Crystal & Case & Method & Remark & Result \\
\hline
SiH2(NEt2)2 adsorbed on a free sheet of graphene & molecular adsorption, coverage 0.77 nm⁻² & RPBE-D3//r²SCAN+rVV10 & not checked against measurements & adsorption energy E$_{ads}$ (negative = exothermic) -0.64 eV \\
aniline adsorbed on bare monoclinic HfO2(-111) & coverage 0.76 per nm², intact & ωB97M-V//r²SCAN+rVV10 & - & adsorption energy E$_{ads}$ (negative = exothermic) -1.96 eV \\
SiMe3(NMe2) adsorbed on Si(110), with one H on each top Si atom & molecular adsorption, coverage 0.80 nm⁻² & rev-vdW-DF2//r²SCAN+rVV10 & not checked against measurements & adsorption energy E$_{ads}$ (negative = exothermic) -0.44 eV \\
HfCp2Me2 adsorbed on hydroxylated α-Al2O3(0001), with 15.3 bridging OH per nm² & coverage 0.73 per nm², intact & RPBE-D3//r²SCAN+rVV10 & not checked against measurements & adsorption energy E$_{ads}$ (negative = exothermic) -0.95 eV \\
hexafluorobutadiene adsorbed on α-quartz SiO2(0001) with 9.7 geminal silanols per nm² & coverage 0.70 per nm², intact & ωB97M-V//r²SCAN+rVV10 & the same calculation in r2SCAN+rVV10 missed its lab check & adsorption energy E$_{ads}$ (negative = exothermic) -0.46 eV \\
SiCl4 adsorbed on fluorinated rutile GeO2(110), with 5.6 terminal F and 5.6 bridging F per nm² & coverage 0.93 per nm², intact & ωB97M-V//r²SCAN+rVV10 & not checked against measurements; depends on the slab's thickness & adsorption energy E$_{ads}$ (negative = exothermic) -0.41 eV \\
SiBr2(CH3)2 adsorbed on W(110) & - & optB88-vdW//rev-vdW-DF2 & the same calculation in rev-vdW-DF2 missed its lab check & E$_{ads}$ (negative if bound) -0.95 eV; formation energy relative to CH$_{4}$(g), SiH$_{4}$(g), HBr(g) and H$_{2}$(g) -2.36 eV \\
PhSH adsorbed on hydroxylated monoclinic ZrO2(-111), with 4.5 bridging OH per nm² & molecular adsorption, coverage 0.75 nm⁻² & rev-vdW-DF2//r²SCAN+rVV10 & not checked against measurements; at best metastable, as a reacted form is lower in r2SCAN+rVV10 & adsorption energy E$_{ads}$ (negative = exothermic) -0.94 eV \\
SiF$_{3}$N(CH$_{3}$)$_{2}$ adsorbate on the silicon-terminated (112) face of tetragonal-phase MoSi$_{2}$ & - & optB88-vdW//rev-vdW-DF2 & the same calculation in rev-vdW-DF2 missed its lab check & E$_{ads}$ (negative if bound) -0.89 eV; formation energy relative to CH$_{4}$(g), NH$_{3}$(g), SiH$_{4}$(g), HF(g) and H$_{2}$(g) -3.67 eV \\
HfCp(NMe2)3 adsorbed on amorphous Si3N4 with 4.3 NH2 and 4.3 NH per nm² & molecular adsorption, coverage 0.86 nm⁻² & r²SCAN+rVV10 & not checked against measurements; one small patch, and a learned potential made the glass; the surface is metastable, as it has a lower form & adsorption energy E$_{ads}$ (negative = exothermic) -1.02 eV \\
CH$_{3}$C(CH$_{2}$)NH$_{2}$ on Ni/Si-terminated NiSi(111) & - & RPBE//rev-vdW-DF2 & the same calculation in rev-vdW-DF2 missed its lab check & E$_{ads}$ (negative if bound) -1.18 eV; formation energy relative to CH$_{4}$(g), NH$_{3}$(g) and H$_{2}$(g) 2.46 eV \\
EtCOOH adsorbed on a free monolayer of MoS2 & molecular adsorption, coverage 0.72 nm⁻² & HSE06-D3//r²SCAN+rVV10 & not checked against measurements & adsorption energy E$_{ads}$ (negative = exothermic) -0.48 eV \\
SiCl$_{3}$N(C(CH$_{3}$)(NCH$_{3}$))(CH$_{3}$) adsorbed on a silicon-terminated CoSi$_{2}$(111) slab & - & optB88-vdW//rev-vdW-DF2 & the same calculation in rev-vdW-DF2 missed its lab check; a lower, chelated state may have been missed & E$_{ads}$ (negative if bound) -0.75 eV; formation energy relative to CH$_{4}$(g), NH$_{3}$(g), SiH$_{4}$(g), HCl(g) and H$_{2}$(g) 0.56 eV \\
N$_{2}$ adsorbate on PtSi(011) with Si termination, indexed with axes b < a < c & - & RPBE//rev-vdW-DF2 & the same calculation in rev-vdW-DF2 missed its lab check & E$_{ads}$ (negative if bound) 0.04 eV; E$_{form}$ using NH$_{3}$ gas and H$_{2}$ gas as references 1.65 eV \\
O$_{3}$ adsorbed on the Ru (10$\bar{1}$5) facet & - & optB88-vdW//rev-vdW-DF2 & the same calculation in rev-vdW-DF2 missed its lab check; some starts fell apart, so it may be short-lived & E$_{ads}$ (negative if bound) -4.08 eV; E$_{form}$ using H$_{2}$O gas and H$_{2}$ gas as references 4.44 eV \\
WCl$_{5}$ adsorption complex on OH-covered amorphous InGaZnO$_{4}$, with 6.9 OH groups/nm² & molecular adsorption, coverage 0.86 nm⁻² & RPBE-D3//r²SCAN+rVV10 & not checked against measurements; one small patch, and a learned potential made the glass; the surface is metastable, as it has a lower form; a bond of the surface opens & adsorption energy E$_{ads}$ (negative = exothermic) -2.90 eV \\